Simulation summary

We ran r2SCAN on SrLa6ThZr6N14 (R-3) and found that its net magnetic moment is 0.00 μB/atom.

When the Ir-Cd-Sn compound Ir3CdSn4 (Pmn21) is calculated with LDA, the net magnetic moment is 0.00 μB/atom.